First-principles data

Calculations on a neutral Ni vacancy (next to 2 Ag, 7 Co and 3 Ni) in Co4Ni3Ag [P2/m] (32-atom cell) with DFT-r2SCAN yield a mean outward relaxation of the nearest neighbours around the defect of -0.013 angstrom and a largest displacement of a host atom of 0.127 angstrom.
With PET-OMat-S (machine-learned potential), we obtain for Hf3ZrNi4Ge4 [Pm] a cell volume per atom of 15.4 Å3/atom.